revM06 run on CeNF in No. 166 finished: theoretical band-gap energy = 4.29 eV
SevenNet-0 (machine-learned potential) run on InScN2 in No. 156 finished: polycrystalline transverse sound velocity = 3.274 km s⁻¹, Debye temperature derived from elastic moduli = 450.4 K
DFT-HSE06 run on V6PdSn in P3 finished: volume per atom = 14.1 Å³/atom
DFT-r2SCAN run on Nb6AlGa in No. 200 finished: volume per atom = 17.2 Å³/atom